DFT results

compound & system & functional & remark & adatom binding energy Eb, free-atom reference (positive = bound) [eV] \\
\hline
a single Fe adatom on Si(111), with one H on each top Si atom & including any reaction with the surface & rev-vdW-DF2 & the same calculation in r2SCAN+rVV10 missed its lab check; it reacts with the surface, and a lower structure may well be missing & 2.80 \\